With DFT (r2SCAN), we obtain for Ti₄AlGe₆Si [I-4m2] an occupation n_3d per Ti atom of 3.1, a band center ε_3d − E_F of occupied Ti states of -2.01 eV, an occupation n_3p per Al atom of 2.1, a band center ε_3p − E_F of occupied Al states of -4.68 eV, an occupation n_4s per Ge atom of 1.4 and a band center ε_4s − E_F of occupied Ge states of -8.99 eV.